Calculations on C substituting for one Al atom at a depth of 2.2 Å in Al/Rh-terminated RhAl(110) (C relaxes off the site) with rev-vdW-DF2 (remark: this method missed its lab check on pure metals; run without spin, though it may be magnetic) yield a substitutional defect formation energy (μ_C from gaseous CH4 minus 2 H2, μ_Al from bulk solid Al) of 5.35 eV and a ΔE_seg (this site minus the equivalent site at 4.3 Å depth) of -0.92 eV.